crystal; system; method; remark; result
clean Si(001) 2×1; reaction GeH4(g) → GeH3* + H* (dissociative adsorption) at neighbouring atoms of two dimers in one row (bare Ge and bare Ge), surface supercell of 2.36 nm²; transition-state theory on HSE06-D3(BJ)//r2SCAN+rVV10; "r2SCAN+rVV10 missed its lab check on barriers; a state with two lone dangling bonds may have a lower, spin-polarized form"; "log10 k (s⁻¹) for barrier crossing from the adsorbed state, 800 °C 9.0; log10 k (s⁻¹) for barrier crossing from the adsorbed state, 1000 °C 9.4"
(110)-oriented rutile TiO2 with a bare surface; "etch step *OH + *OH → *O + H2O(g) (H2O forming from OH and a neighbouring OH; once the site has reacted with 2 HF), cell area 1.15 nm²"; transition-state theory on rev-vdW-DF2//r2SCAN+rVV10; "not checked against measurements; sensitive to the slab's thickness; the initial surface may have a lower form; the products lie above the transition state"; "log10 k for crossing the barrier at 25 °C (k in s⁻¹) -6.1; log10 k for crossing the barrier at 250 °C (k in s⁻¹) 2.1; log10 k for crossing the barrier at 600 °C (k in s⁻¹) 6.4"
amorphous SiO2 with 4.1 OH per nm²; etch step (*O)2SiF(OH) + HF(g) + H2O(g) → (*O)SiF2(OH) + *OH + H2O(g) (HF breaking the Si-O back bond, with H2O as the proton's relay), at a site where one Si atom starts bonded to F at 1.59, O at 1.59, O at 1.61, O at 1.63 Å, 1.45 nm² cell; transition-state theory on HSE06-D3(BJ)//r2SCAN+rVV10; "r2SCAN+rVV10 missed its lab check on barriers; one patch of a glass that a learned potential made; one site of one small amorphous model; the products lie above the transition state; the reference surface relaxed to a lower form; the surface is metastable, as it has a lower form"; "log10 of the kinetic constant in s⁻¹ for going from an intermediate over the transition state at 25 °C 7.0; log10 of the kinetic constant in s⁻¹ for going from an intermediate over the transition state at 250 °C 10.1; log10 of the kinetic constant in s⁻¹ for going from an intermediate over the transition state at 600 °C 11.9"
hydrogen-passivated silicon (001) 2×1 surface at −1.5% strain parallel to the surface; reaction H* + H* → H2(g) (recombinative desorption) with one atom from each of two neighbouring top atoms that aren't dimerised (SiH-H and SiH-H), surface supercell of 2.29 nm²; transition-state theory on HSE06-D3(BJ)//r2SCAN+rVV10; "r2SCAN+rVV10 missed its lab check on barriers; a lower path may exist"; "log10 k (k in s⁻¹) at 400 °C -5.8; log10 k (k in s⁻¹) at 600 °C -1.4; log10 k (k in s⁻¹) at 800 °C 1.4; log10 k (k in s⁻¹) at 1000 °C 3.3"
(0001)-oriented β-Si3N4 covered by OH and NH species at respective areal densities of 6.0 and 6.0 per nm²; "etch step (*N)SiF3 + HF(g) + HF(g) → *NH + HF(g) + SiF4(g) (HF breaking the last Si-N back bond, with a second HF as the proton's relay; once the site has reacted with 2 HF), in-plane cell area of 1.50 nm²"; transition-state theory on r2SCAN+rVV10; "this method missed its lab check on barriers; the surface is metastable, as it has a lower form"; "log₁₀ of the surface reaction rate constant k (s⁻¹) from the adsorbed state at 25 °C -11.6; log₁₀ of the surface reaction rate constant k (s⁻¹) from the adsorbed state at 250 °C -1.6; log₁₀ of the surface reaction rate constant k (s⁻¹) from the adsorbed state at 600 °C 3.7"
hydroxylated alpha-Al2O3 (0001) surface with 15.3 bridging OH groups per square nanometre; reaction O-H* + AlBr3 → O-AlBr2* + HBr (first ligand exchange), surface supercell of 1.37 nm²; transition-state theory on r2SCAN+rVV10; "this method missed its lab check on barriers; the products lie above the transition state"; "log10 k (s⁻¹) for barrier crossing from the adsorbed state, 100 °C -0.9; log10 k (s⁻¹) for barrier crossing from the adsorbed state, 200 °C 2.1; log10 k (s⁻¹) for barrier crossing from the adsorbed state, 300 °C 4.0; log10 k (s⁻¹) for barrier crossing from the adsorbed state, 400 °C 5.4"
H-covered Ge(001)-2×1; reaction H* + H* → H2(g) (recombinative desorption) at neighbouring atoms of two dimers in one row (Ge-H and Ge-H), 2.56 nm² cell; transition-state theory on HSE06-D3(BJ)//r2SCAN+rVV10; r2SCAN+rVV10 missed its lab check on barriers; "log10 k (k in s⁻¹) at 300 °C -1.5; log10 k (k in s⁻¹) at 400 °C 0.7; log10 k (k in s⁻¹) at 500 °C 2.3"
clean Si(001)-2×1, with its top layer of Ge; reaction As (adatom) + Ge (top layer) → As (top layer) + Ge (adatom) (an adatom's exchange into the top layer), 2.36 nm² cell; transition-state theory on RPBE//r2SCAN+rVV10; not checked against measurements; "log10 k (k in s⁻¹) at 400 °C 8.1; log10 k (k in s⁻¹) at 600 °C 9.2; log10 k (k in s⁻¹) at 800 °C 9.8; log10 k (k in s⁻¹) at 1000 °C 10.3"
strained Si0.75Ge0.25(001)-(2×1):H, lattice-matched in plane to Si (−1.0%), with the reaction site excluded from the H coverage; reaction SiH2Cl2(g) → SiH2Cl* + Cl* (dissociative adsorption) at the two atoms of one dimer (bare Ge and bare Ge), surface supercell of 2.36 nm²; transition-state theory on HSE06-D3(BJ)//r2SCAN+rVV10; "r2SCAN+rVV10 missed its lab check on barriers; one random arrangement of the alloy"; "log10 k (s⁻¹) for barrier crossing from the adsorbed state, 800 °C 10.3; log10 k (s⁻¹) for barrier crossing from the adsorbed state, 1000 °C 10.5"
otherwise clean Si(001)-2×1 with one C atom at the nearest like top-layer site not bonded to the site; reaction H* + H* → H2(g) (recombinative desorption) at the two atoms of one dimer (Si-H and Si-H), surface supercell of 2.36 nm²; transition-state theory on HSE06-D3(BJ)//r2SCAN+rVV10; r2SCAN+rVV10 missed its lab check on barriers; "log10 k (k in s⁻¹) at 400 °C -4.2; log10 k (k in s⁻¹) at 600 °C -0.1; log10 k (k in s⁻¹) at 800 °C 2.4; log10 k (k in s⁻¹) at 1000 °C 4.2"
monoclinic HfO2(-111) with hydroxyl coverages of 2.3 OH/nm² (terminal) and 2.3 OH/nm² (bridging); "reaction O-H* + O-MoO2Cl* → (O)2MoO2* + HCl (later ligand exchange; following O-H* + MoO2Cl2 → O-MoO2Cl* + HCl; the grafted Mo is bonded to two O of the surface), surface supercell of 1.31 nm²"; transition-state theory on HSE06-D3(BJ)//r2SCAN+rVV10; "r2SCAN+rVV10 missed its lab check on barriers; a higher saddle may lie on the way; a lower path may exist; the saddle may be that of another motion"; "log10 k (k in s⁻¹) at 100 °C -28.4; log10 k (k in s⁻¹) at 200 °C -19.5; log10 k (k in s⁻¹) at 300 °C -13.6; log10 k (k in s⁻¹) at 400 °C -9.5"
α-AlF3(01-12) at its sixfold-coordinated site; ligand transfer F* + AlCl(CH3)2 → Cl* + AlF(CH3)2, which hands Cl to a top Al atom (originally bonded to 6 F), cell area 1.92 nm²; transition-state theory on r2SCAN+rVV10; "this method missed its lab check on barriers; a higher saddle may lie on the way; a lower path may exist; the products lie above the transition state"; "log10 k (k in s⁻¹) at 150 °C, starting from the adsorbed state -2.8; log10 k (k in s⁻¹) at 250 °C, starting from the adsorbed state 0.1; log10 k (k in s⁻¹) at 350 °C, starting from the adsorbed state 2.1"